Simulation summary

Compound, Space group, System, Method, Remark, Result, measured
MgGa2O4, P4122, at 300 K, r2SCAN, -, a-axis phonon thermal conductivity κ_ph 27 W/m-K; lattice thermal conductivity κ_l in the b direction 27 W/m-K; c-axis lattice thermal conductivity 30 W/m-K, "MgGa2O4 (spinel, Fd-3m): thermal conductivity 16.26 W/(m K) (single crystal, 298 K)"
Au7P10I, P-31m, at 600 K, r2SCAN, -, κ_lat 1.5 W/m-K; isotopically pure lattice thermal conductivity 1.5 W/m-K; κ_ph with boundary scattering for 100 nm grains 1.2 W/m-K; lattice contribution to the thermal diffusivity 0.78 mm²/s; C_V/V 1.92 MJ/(m³ K); anharmonic phonon linewidth as a percentage of phonon frequency (weighted by heat capacity) 4.1, -
Pt2Sc2O7, Fd-3m, at 600 K, r2SCAN, -, κ_lat 7.6 W/m-K; isotopically pure lattice thermal conductivity 7.6 W/m-K; κ_ph with boundary scattering for 100 nm grains 4.3 W/m-K; lattice contribution to the thermal diffusivity 2.2 mm²/s; C_V/V 3.47 MJ/(m³ K); anharmonic phonon linewidth as a percentage of phonon frequency (weighted by heat capacity) 4.2, -
WNi4, I4/m, at 600 K, r2SCAN, "metallic, and in good metals electrons carry most of the heat; by r2SCAN, their part is 28 W/(m K) at 300 K; the lattice part leaves out scattering by electrons, so may be too high", a-axis phonon thermal conductivity κ_ph 5.2 W/m-K; lattice thermal conductivity κ_l in the b direction 5.2 W/m-K; c-axis lattice thermal conductivity 5.7 W/m-K, -